First-principles data

We ran r2SCAN+rVV10 on WCo3Al2 (space group P4/mmm) (-1.5% biaxial strain in the (001) plane) and found that its average volume per atom is 11.5 Å^3/atom.
We ran DFT (r2SCAN) on ZnHgO₂ (space group R3̄m) and found that its lowest Γ-point phonon frequency excluding acoustic modes (imaginary reported as negative) is 94.47 1/cm.
We ran rVV10 on CaN₂Cl₂ (space group C2/m) (remark: doubtful: two programs disagree under rVV10) and found that its m_e* is 1.77 m₀.
We ran DFT (LDA) on IrCu₃Ag₂ (space group P3̄m1) and found that its formation energy per atom is 0.13 eV/atom.